A tantalum interstitial (Ta<sub>i</sub>) in 2H-MoS<sub>2</sub> (space group P6<sub>3</sub>/mmc) was studied in r²SCAN+rVV10 (remark: this charge state isn't settled), where its Bader charge of the Ta atom (defect charge +1) equals 1.62 e and its Bader charge of the Ta atom (defect charge 0) equals 1.71 e.
Tantalum incorporated on the gallium sublattice (Ta<sub>Ga</sub>) in zinc-blende GaP (space group F-43m) was studied in r²SCAN, where its Bader charge of the Ta atom (defect charge +2) equals 1.74 e, its Bader charge of the Ta atom (defect charge +1) equals 1.60 e and its Bader charge of the Ta atom (defect charge 0) equals 1.42 e.
A tantalum interstitial (Ta<sub>i</sub>) in ZB GaAs was studied in r²SCAN, where its Bader charge of the Ta atom (defect charge +2) equals 1.10 e, its Bader charge of the Ta atom (defect charge +1) equals 0.97 e and its Bader charge of the Ta atom (defect charge 0) equals 0.88 e.
A tantalum interstitial (Ta<sub>i</sub>) in rutile GeO<sub>2</sub> (space group P4<sub>2</sub>/mnm) was studied in r²SCAN, where its Bader charge of the Ta atom (defect charge +5) equals 2.96 e, its Bader charge of the Ta atom (defect charge +3) equals 2.63 e and its Bader charge of the Ta atom (defect charge +1) equals 2.42 e.
Within r²SCAN, a tantalum interstitial (Ta<sub>i</sub>) in monoclinic B<sub>4</sub>C (space group Cm) is found to have a Bader charge of the Ta atom (defect charge +3) of 1.81 e, a Bader charge of the Ta atom (defect charge +1) of 1.78 e, a Bader charge of the Ta atom (defect charge 0) of 1.77 e, a Bader charge of the Ta atom (defect charge -1) of 1.51 e and a Bader charge of the Ta atom (defect charge -3) of 1.53 e.
Within r²SCAN, tantalum incorporated on the aluminum sublattice (Ta<sub>Al</sub>) in zinc-blende AlAs is found to have a Bader charge of the Ta atom (defect charge +2) of 1.61 e, a Bader charge of the Ta atom (defect charge +1) of 1.47 e and a Bader charge of the Ta atom (defect charge 0) of 1.29 e.
A tantalum interstitial (Ta<sub>i</sub>) in c-BN was studied in r²SCAN (remark: may be far off, from a poor partition), where its Bader charge of the Ta atom (defect charge +3) equals 2.29 e, its Bader charge of the Ta atom (defect charge +2) equals 2.20 e, its Bader charge of the Ta atom (defect charge +1) equals 2.07 e and its Bader charge of the Ta atom (defect charge -1) equals 1.22 e.
Within r²SCAN, tantalum incorporated on the hafnium sublattice (Ta<sub>Hf</sub>) in orthorhombic HfZrO<sub>4</sub> (space group Cmmm) is found to have a Bader charge of the Ta atom (defect charge +1) of 3.08 e, a Bader charge of the Ta atom (defect charge 0) of 2.66 e, a Bader charge of the Ta atom (defect charge -2) of 2.27 e and a Bader charge of the Ta atom (defect charge -3) of 1.79 e.
A tantalum substitutional (Ta<sub>Ge</sub>) in diamond-cubic Ge was studied in r²SCAN (remark: this charge state isn't settled), where its Bader charge of the Ta atom (defect charge +1) equals 1.23 e.
Within r²SCAN, tantalum incorporated on the cerium sublattice (Ta<sub>Ce</sub>) in ceria (CeO<sub>2</sub>) (space group Fm-3m) (remark: this charge state isn't settled) is found to have a Bader charge of the Ta atom (defect charge +2) of 3.01 e.
Within r²SCAN, a tantalum interstitial (Ta<sub>i</sub>) in rhombohedral Pb<sub>2</sub>ZrTiO<sub>6</sub> (space group R3m) (remark: the guest may have taken a host atom's site; this charge state isn't settled) is found to have a Bader charge of the Ta atom (defect charge +5) of 3.06 e, a Bader charge of the Ta atom (defect charge +4) of 3.05 e and a Bader charge of the Ta atom (defect charge +3) of 3.04 e.
Within r²SCAN, tantalum incorporated on the titanium sublattice (Ta<sub>Ti</sub>) in tetragonal perovskite PbTiO<sub>3</sub> is found to have a Bader charge of the Ta atom (defect charge +1) of 2.96 e.